WC gives Mg2GaBiO6 [R3] a mean atomic volume of 11.1 Å3/atom.
LDA predicts that BrClH2O2PbSr [P3m1] ([11-20] axis strained uniaxially by +0.8%) has a mean atomic volume of 18.2 Å3/atom.
MACE-MPA-0 (machine-learned potential) predicts that Co2IrNi3Rh2 [Fmmm] has a mean atomic volume of 12.5 Å3/atom.
GGA-PBEsol gives BeCdHgSe3 [P3m1] (remark: doubtful: the gap is so narrow that the bands may be inverted) an electron effective mass of 0.04 m0.
SevenNet-l3i5 (machine-learned potential) gives Co2La2Mg [Cmmm] ([001] axis strained uniaxially by -2.4%) a mean atomic volume of 23.4 Å3/atom.
AM05 gives Hg3PbSe3Te [Pmm2] a calculated minimum direct band gap of 1.089 eV.
GGA-PBEsol gives GaAl2As3 [P3m1] an electron effective mass of 0.08 m0.
LDA predicts that ordered In0.5Ga0.5Sb [R-3m] (remark: without LO-TO splitting) has a highest Γ-point phonon frequency of 121 cm-1.